Calculated properties

- gas-phase protolysis Pt(MeCp)(CH3)2(OH) + H2O → Pt(MeCp)(CH3)(OH)2 + CH4: transition-state theory with Eckart tunneling on ωB97M-V//ωB97X-D3(BJ) (remark: this method missed its lab check on rates) log₁₀ reaction probability per collision (100 °C, high-pressure limit) -28.5, log₁₀ reaction probability per collision (200 °C, high-pressure limit) -23.6, log₁₀ reaction probability per collision (300 °C, high-pressure limit) -20.4, log₁₀ reaction probability per collision (400 °C, high-pressure limit) -18.0